According to LDA, Ta3Pt4Cu [#47] has a DOS near EF (about ±0.2 eV) of 0.589 states/eV per atom. At the r2SCAN+SOC level, TiPt4Al3 [I4/mmm] shows a DOS near EF (about ±0.2 eV) of 0.408 states/eV per atom. According to BLYP, Ti3Zr [Cmmm] (on the lattice of Sc3Zr) has a DOS near EF (about ±0.2 eV) of 2.479 states/eV per atom, a mean magnitude of the group velocity on the Fermi surface of 2.477 10⁵ m/s and a maximum local spin moment of 0.009 Bohr magnetons. According to WC, InAlPSb [#160] (lattice parameters set to GaAlPSb values) has a DOS near EF (about ±0.2 eV) of 0.100 states/eV per atom. At the r²SCAN level, CaZnGa2Al [#119] (+1.5% (001) biaxial strain) shows a DOS near EF (about ±0.2 eV) of 0.208 states/eV per atom, a total energy per atom referenced to zero strain of 3.773 meV per atom and an avg. in-plane stress (+ = tension) of 2.039 GPa. At the OFR2 level, ScRhPt2 [#123] (+2% strain along the [100] axis, no transverse cell relaxation) shows a DOS near EF (about ±0.2 eV) of 0.861 states/eV per atom, a mean magnitude of the group velocity on the Fermi surface of 4.149 10⁵ m/s, a total energy per atom referenced to zero strain of 5.815 meV per atom and an axial stress under uniaxial loading (tensile positive) of 6.184 GPa. According to HISS, ZrLiSi [#187] has a DOS near EF (about ±0.2 eV) of 0.399 states/eV per atom, a mean magnitude of the group velocity on the Fermi surface of 3.936 10⁵ m/s, a Voigt–Reuss–Hill shear modulus of 87.69 GPa, a Young's modulus (Voigt–Reuss–Hill average) of 208.2 GPa, an elastic constant C11 of 222.6 GPa and an elastic constant C12 of 36.88 GPa. According to PBEsol+SOC, VNbRh6 [#123] has a DOS near EF (about ±0.2 eV) of 0.557 states/eV per atom. At the r²SCAN level, TaSi2 [#70] (shear strain of +2.25% between the [100] and [001] directions) shows a DOS near EF (about ±0.2 eV) of 0.238 states/eV per atom, a total energy per atom referenced to zero strain of 3.494 meV per atom and a τ_shear of 3.379 GPa. According to r²SCAN, Hf2TaC2 [R-3m] has a DOS near EF (about ±0.2 eV) of 0.661 states/eV per atom, a direction-averaged Drude plasma frequency of 3.674 eV, an ab-plane unscreened plasma frequency of 3.588 eV, an unscreened plasma frequency along c of 3.841 eV, an orientation-averaged ρλ product of 11.73 10⁻¹⁶ Ω m² and a ρ0λ within the basal plane of 11.13 10⁻¹⁶ Ω m². According to AM05, Pd2AgSn [#225] has a DOS near EF (about ±0.2 eV) of 0.388 states/eV per atom and a mean magnitude of the group velocity on the Fermi surface of 9.277 10⁵ m/s. According to PBEsol, hcp Cd (under 1.5 GPa) has a DOS near EF (about ±0.2 eV) of 0.218 states/eV per atom, a mean magnitude of the group velocity on the Fermi surface of 14.21 10⁵ m/s, a direction-averaged Drude plasma frequency of 8.086 eV, an ab-plane unscreened plasma frequency of 7.768 eV, an unscreened plasma frequency along c of 8.686 eV and an orientation-averaged ρλ product of 11.91 10⁻¹⁶ Ω m². According to SG4, Ti3Mo2Zn [Cmmm] has a DOS near EF (about ±0.2 eV) of 0.921 states/eV per atom. At the SCAN+rVV10 level, VS2 [#160] (uniaxial [1-100] strain of -1.2%) shows a DOS near EF (about ±0.2 eV) of 0.217 states/eV per atom, a mean magnitude of the group velocity on the Fermi surface of 1.477 10⁵ m/s, a spin polarization around the Fermi energy of -72.27 % and a maximum local spin moment of 0.991 Bohr magnetons. According to HISS, ScZrPSe [#160] has a DOS near EF (about ±0.2 eV) of 0.190 states/eV per atom and a mean magnitude of the group velocity on the Fermi surface of 3.919 10⁵ m/s. At the PBEsol level, BaCdCu2P2 [P-3m1] shows a DOS near EF (about ±0.2 eV) of 0.134 states/eV per atom, a Voigt–Reuss–Hill shear modulus of 33.43 GPa, a Young's modulus (Voigt–Reuss–Hill average) of 88.52 GPa, an elastic constant C11 of 167.1 GPa, an elastic constant C12 of 55.74 GPa and an elastic constant C13 of 56.76 GPa. At the HSE06 level, anti-NiAs-type NbN shows a DOS near EF (about ±0.2 eV) of 0.128 states/eV per atom. At the WC level, TiTa2C3 [#71] shows a DOS near EF (about ±0.2 eV) of 0.301 states/eV per atom. According to PBEsol, V8Au [I4/mmm] has a DOS near EF (about ±0.2 eV) of 0.988 states/eV per atom, a Voigt–Reuss–Hill shear modulus of 70.09 GPa, a Young's modulus (Voigt–Reuss–Hill average) of 188.5 GPa, an elastic constant C11 of 298.6 GPa, an elastic constant C12 of 158.9 GPa and an elastic constant C13 of 151.6 GPa. According to HSE12s, AlSc2In [#47] (lattice parameters set to MgSc2In values) has a DOS near EF (about ±0.2 eV) of 0.631 states/eV per atom and a mean magnitude of the group velocity on the Fermi surface of 3.966 10⁵ m/s. At the PBEsol level, MgPtP [#187] (lattice parameters set to MgNiP values) shows a DOS near EF (about ±0.2 eV) of 0.288 states/eV per atom, a mean magnitude of the group velocity on the Fermi surface of 9.730 10⁵ m/s, a direction-averaged Drude plasma frequency of 7.315 eV, an ab-plane unscreened plasma frequency of 8.220 eV, an unscreened plasma frequency along c of 5.038 eV and an orientation-averaged ρλ product of 9.795 10⁻¹⁶ Ω m². According to LDA (VWN), ZnCdSe2 [#123] has a DOS near EF (about ±0.2 eV) of 0.348 states/eV per atom and a mean magnitude of the group velocity on the Fermi surface of 4.161 10⁵ m/s. According to PBEsol, LaIrAs [I41md] (+1% biaxial strain in the (100) plane) has a DOS near EF (about ±0.2 eV) of 0.570 states/eV per atom, a total energy per atom referenced to zero strain of 2.273 meV per atom and an avg. in-plane stress (+ = tension) of 1.676 GPa. At the PBEsol level, La3AsS2 [#71] shows a DOS near EF (about ±0.2 eV) of 0.451 states/eV per atom, a Voigt–Reuss–Hill shear modulus of 44.35 GPa, a Young's modulus (Voigt–Reuss–Hill average) of 112.8 GPa, a VRH Poisson's ratio of 0.272, a speed of sound (longitudinal, polycrystalline) of 4.878 km/s and a transverse elastic wave velocity in the polycrystal of 2.729 km/s.